Simulation summary

Crystal	Case	Method	Remark	Zn 2p core-level shift (CLS) from the mean Zn binding energy in the pristine film [eV]
amorphous form of InGaZnO₄	Zn atom (neighbours O at 1.95, 1.95, 1.98 and 2.02 Å; nearest metal In at 2.97 Å; 3.88 Å from the defect) at interstitial H (charge +1; as a hydroxyl; nearest metals Zn at 2.3 Å, Zn at 2.6 Å, Zn at 2.6 Å, Zn at 2.7 Å and Ga at 2.8 Å)	r2SCAN ΔSCF	not checked against measurements; a learned potential made the glass; without the cell's charged background, about 0.2 eV higher per unit of positive charge	0.21